Computed values

DFT-HSE06 run on trigonal CoCu2In2 (#156), at 16 GPa (remark: doubtful) finished: spin polarization P close to the Fermi level = -6.23 %
DFT-PBEsol run on Cu2Au2SnPbO4 (C2) (remark: without LO-TO splitting) finished: maximum zone-center phonon frequency (no LO-TO splitting) = 567 cm^-1